DFT results

Within PBEsol, Al randomly substituted for Sc in ScAl (space group No. 221) (defect-to-lattice-site ratio 6.1:100, corresponding to 12% of the scandium positions) (remark: many defects may have changed form on relaxing; a cell changed shape, which a film might not allow) is found to have a typical Sc–Sc nearest-neighbor distance of 3.15 Å, a typical distance d(Sc–Al) to the closest Al atom of 2.85 Å and a typical Al–Al nearest-neighbor distance of 2.82 Å.